Formula; Symmetry; Method; Result; expt.
Ba6Ca7; C2/m; DFT (r2SCAN); "volumetric mass density 2.63 g/cm^3; cohesive energy per atom 2.04 eV per atom; total density of states (TDOS) at EF 0.62 per eV per atom"; -
Mg8Sn8BiSb15; C2, #5; HSEsol; "volumetric mass density 4.87 g/cm^3; signed distance to the hull of all other phases (positive above) 31 meV/atom"; -
Cd8Zn23PtTe32; P-42m, #111; r²SCAN+rVV10; "volumetric mass density 5.85 g/cm^3; signed distance to the hull of all other phases (positive above) 42 meV/atom; cohesive energy per atom 2.60 eV per atom; total density of states (TDOS) at EF 0.00 per eV per atom"; -
Mg4Zr; I4/mmm; DFT (r2SCAN); "volumetric mass density 2.82 g/cm^3; signed distance to the hull of all other phases (positive above) 14 meV/atom; cohesive energy per atom 2.50 eV per atom; total density of states (TDOS) at EF 0.48 per eV per atom"; -
Zr4NbC5; C2/m; DFT (r2SCAN); "volumetric mass density 6.80 g/cm^3; signed distance to the hull of all other phases (positive above) 1 meV/atom; cohesive energy per atom 7.67 eV per atom; total density of states (TDOS) at EF 0.20 per eV per atom"; -
Tm5Ni2In4; Pbam, #55; DFT (r2SCAN); "volumetric mass density 9.65 g/cm^3; signed distance to the hull of all other phases (positive above) -3 meV/atom; total density of states (TDOS) at EF 0.55 per eV per atom"; -
MgAg3In3; R-3m, #166; DFT (r2SCAN); "volumetric mass density 7.81 g/cm^3; signed distance to the hull of all other phases (positive above) 93 meV/atom; cohesive energy per atom 2.53 eV per atom; total density of states (TDOS) at EF 0.28 per eV per atom"; -
Sr2Mg(PO4)2; P21/c, #14; DFT (r2SCAN); "volumetric mass density 3.75 g/cm^3; signed distance to the hull of all other phases (positive above) 3 meV/atom; cohesive energy per atom 5.73 eV per atom"; -
B2 CaPd; -; DFT (r2SCAN); "volumetric mass density 5.65 g/cm^3; cohesive energy per atom 3.75 eV per atom; total density of states (TDOS) at EF 0.325 per eV per atom"; -
K2HgGeTe4; I-42m, #121; r²SCAN+rVV10; "volumetric mass density 5.47 g/cm^3; signed distance to the hull of all other phases (positive above) -25 meV/atom; cohesive energy per atom 2.72 eV per atom"; -
Bi2O2(TeO3); Aem2; DFT (r2SCAN); "volumetric mass density 7.75 g/cm^3; signed distance to the hull of all other phases (positive above) -25 meV/atom; cohesive energy per atom 3.90 eV per atom"; density = 7.78 g/cm³ (smirnite, specific gravity)
CaMn2Ge2; I4/mmm, #139; DFT (r2SCAN); "volumetric mass density 5.18 g/cm^3; signed distance to the hull of all other phases (positive above) -77 meV/atom; cohesive energy per atom 3.78 eV per atom; total density of states (TDOS) at EF 0.24 per eV per atom"; -